Computed values

1. Cu3Se2 (space group R32, rhombohedral), pressurized to 12 GPa: r2SCAN N(E) within ~0.2 eV of E_F 0.763 states/eV per atom
2. Pd4AgGa (space group Cmmm, orthorhombic): LDA (VWN) N(E) within ~0.2 eV of E_F 0.376 states/eV per atom